Computed values

crystal & space group & system & theory & result & experimental value \\
\hline
Be3Zn2CdSe3Te3 & Cm & - & TM & computed band gap 1.2 eV & - \\
Sc$_2$In$_3$AlN$_6$ (scandium indium aluminum nitride) & P3m1 & - & HSE06 & computed smallest direct gap 2.635 eV & - \\
carbon disulfide & P6$_3$/mmc & - & r2SCAN+D3(BJ) & density 3.086 g/cm³; mean distance to the nearest neighbour 2.132 Å; lattice constant a 2.789 Å; lattice constant c 12.17 Å; shortest distance from C to another atom 2.132 Å & CS2 (phase not stated): density 1.5539 g/cm³ (157.5 K) \\
NbAu & Pnma & - & PBEsol & density of states within about 0.4 eV of the Fermi level 0.819 states/eV per atom; shear modulus (Hill average) 61.41 GPa; Young's modulus (Hill average) 167.0 GPa; Poisson's ratio (Hill average) 0.360; longitudinal speed of sound in a polycrystal 4.491 km/s; transverse speed of sound in a polycrystal 2.102 km/s & - \\
Rb$_2$HgF$_6$ (rubidium mercury fluoride) & Fm$\bar{3}$m & +1.6% uniaxial strain along [001] & PBEsol & computed band gap 0.0 eV & - \\
As$_8$Te$_3$ & R$\bar{3}$m & -4.5% biaxial strain in the (0001) plane, other dimensions held & r2SCAN+D3(BJ) & density of states within about 0.4 eV of the Fermi level 0.230 states/eV per atom; mean in-plane stress, positive in tension -7.606 GPa & - \\
MnGe$_7$SeTe$_7$ & Cm & - & PET-OMat-S (machine-learned potential) & shear modulus (Hill average) 15.37 GPa; Young's modulus (Hill average) 39.61 GPa; Poisson's ratio (Hill average) 0.288; longitudinal speed of sound in a polycrystal 2.971 km/s; transverse speed of sound in a polycrystal 1.620 km/s; elastic Debye temperature 178.9 K & - \\
intermetallic MnFe$_3$Pt & I4mm & - & PBEsol & net moment 2.1 μB per atom & - \\